Ir2TaGa in I4/mmm
functional: DFT (r2SCAN)
rigidity modulus: 98 GPa
E: 264 GPa

MgZn2As2 in P-3m1
functional: r2SCAN+rVV10
rigidity modulus: 37 GPa
E: 96 GPa

GdHf16Ta(CN2)9N18 in P3
functional: DFT (r2SCAN)
rigidity modulus: 31 GPa
E: 86 GPa

CrRe3N2 in Amm2
functional: DFT (r2SCAN)
rigidity modulus: 137 GPa
E: 358 GPa

ordered LaSe0.5S0.5 in R-3m
functional: DFT (r2SCAN)
rigidity modulus: 39 GPa
E: 99 GPa

La6Mg19Al4 in F-43m
functional: DFT (r2SCAN)
rigidity modulus: 32 GPa
E: 77 GPa

hexagonal zirconium monophosphide in P6_3/mmc
functional: DFT (r2SCAN)
rigidity modulus: 86 GPa
E: 215 GPa

BaLa9Ge2S8 in Pmma
functional: DFT (r2SCAN)
rigidity modulus: 41 GPa
E: 103 GPa

Ti2Ni3Pd3 in P6_3/mmc
functional: DFT (r2SCAN)
rigidity modulus: 96 GPa
E: 249 GPa

Ni6RuPt5 in P4/mmm
functional: DFT (r2SCAN)
rigidity modulus: 106 GPa
E: 277 GPa

Ni6HgIn in P-6m2
functional: r2SCAN+rVV10
rigidity modulus: 55 GPa
E: 150 GPa

NbTeSeI2 in C2/m
functional: r2SCAN+D4
rigidity modulus: 11 GPa
E: 28 GPa

AgZr6C3S6 in P-31m
functional: DFT (r2SCAN)
rigidity modulus: 23 GPa
E: 63 GPa

Bi2Mn(TeO6)(SeO4)2 in P-31c
functional: r2SCAN+rVV10
rigidity modulus: 28 GPa
E: 69 GPa

CoNi2Cu4 in R-3m
functional: DFT (r2SCAN)
rigidity modulus: 73 GPa
E: 194 GPa

Cs8USn7I8O48 in C2
functional: DFT (r2SCAN)
rigidity modulus: 20 GPa
E: 53 GPa